Simulation summary

Task: estimate the r2SCAN result for TaRuRhGe in I$\bar{4}$m2.
Answer: average volume per atom 15 A^3/atom

Task: estimate the PET-OMAD-S (machine-learned potential) result for Rh5Cu in P4/mmm.
Answer: average volume per atom 13 A^3/atom

Q: What does PET-MAD-S 1.6 (machine-learned potential) give for Si3GeC2 in Cmc21?
A: The average volume per atom is 13 A^3/atom.

Q: What does r2SCAN give for ordered Hf$_{0.5}$Zr$_{1.5}$Se$_3$ in R3?
A: The average volume per atom is 24 A^3/atom.